Calculations on GaAgSiS4 in I-4 with HSE06 yield a computed band-gap energy of 3.44 eV.